DFT results

According to HSE06, the (10-11) face of Sn4Cu2Au in R-3m (11.2 Å slab) (remark: doubtful: it includes the strain energy of another functional's geometry) has an E_surf of 0.60 J m⁻².
At the PBEsol level, the (001) face of AlNaSe2 in C2/m (16.9 Å slab) shows an E_surf of 0.48 J m⁻².
According to r2SCAN+SOC, the (11-20) face of Ga2Au2HfLa in P-6m2 (6.7 Å slab) (remark: doubtful: it includes the strain energy of another functional's geometry) has an E_surf of 1.45 J m⁻².
According to r2SCAN, the (010) face of CaBa2F6 in Immm (5.9 Å slab) has an E_surf of 0.68 J m⁻².
According to TM, the (001) face of InKS in Cmcm (9.0 Å slab) (remark: doubtful: it includes the strain energy of another functional's geometry) has an E_surf of 0.27 J m⁻².
According to r2SCAN, the (100) surface of BaSrMg2Bi4 in I4mm (6.9 Å film) has an E_surf of 0.68 J m⁻².
According to HISS, the (010) face of MoTa2Zr2C5 in Imm2 (9.0 Å slab) (remark: doubtful: it includes the strain energy of another functional's geometry) has an E_surf of 1.59 J m⁻².
According to r2SCAN, the (001) surface of CeO in Fm-3m (12.3 Å film) has an E_surf of 1.21 J m⁻².
According to r2SCAN, the (11-20) face of Hg4CdSe2Te3 in R3m (9.0 Å slab) has an E_surf of 0.15 J m⁻².
According to MACE-MPA-0 (machine-learned potential), the (11-20) surface of NaTl2CrCl6 in P-3m1 (13.8 Å film) has an E_surf of 0.07 J m⁻².
According to HSEsol, the (10-11) face of hexagonal close-packed Ru (10.2 Å slab) (remark: doubtful: it includes the strain energy of another functional's geometry) has an E_surf of 3.62 J m⁻².
At the r2SCAN+rVV10 level, the (100) face of tetragonal antiperovskite Cr3NAs (7.9 Å slab) (remark: doubtful: the cells may be in different spin or electronic states, so their differences needn't come from the stated change) shows an E_surf of 0.88 J m⁻².